Simulation summary

We ran harmonic transition-state theory on rev-vdW-DF2 on the H-abstraction step Mo((CH3)3CN)2(N(CH3)2)2* → Mo((CH3)3CN)2(CH3NCH2)(N(CH3)2)* + H* on Mo(110) with a CO precoverage of 4.6 per nm² (1.75 nm² surface supercell) (remark: this method missed its lab check on clean surfaces' barriers; may be too fast, as any rise to the separated fragments isn't counted) and found that its log10 of the rate constant of the forward reaction in s⁻¹ at 200 °C is 10.0, its log10 of the rate constant of the forward reaction in s⁻¹ at 300 °C is 10.6 and its log10 of the rate constant of the forward reaction in s⁻¹ at 400 °C is 11.0. We ran harmonic transition-state theory on rev-vdW-DF2 on Rh(CH2CHCH2)3* → Rh(CH2CHCH2)2* + CH2CHCH2* on Rh(100) (remark: this method missed its lab check on barriers; a bond is so stretched that an adsorbate may be little more than its pieces; the path may not begin at the reactant's pose; it probably has a faster way to split; the saddle is mainly another motion than the bond's breaking) and found that its log10 of the rate constant of the forward reaction in s⁻¹ at 200 °C is 13.0, its log10 of the rate constant of the forward reaction in s⁻¹ at 300 °C is 13.1 and its log10 of the rate constant of the forward reaction in s⁻¹ at 400 °C is 13.1. We ran harmonic transition-state theory on r2SCAN+rVV10//rev-vdW-DF2 on the reaction Ir(C2H4)2(acac)* → Ir(C2H4)(acac)* + C2H4* on Ir(111) precovered with 15.5 Zn per nm² (1.61 nm² cell, acac: acetylacetonate) (remark: the same calculation in rev-vdW-DF2 missed its lab check on clean surfaces' barriers; may be too fast, as any rise to the separated fragments isn't counted) and found that its log10 of the rate constant of the forward reaction in s⁻¹ at 200 °C is 6.9, its log10 of the rate constant of the forward reaction in s⁻¹ at 300 °C is 8.2, its log10 of the rate constant of the forward reaction in s⁻¹ at 400 °C is 9.1 and its log₁₀ of the surface reaction probability per collision from the gas phase at 300 °C is -1.5.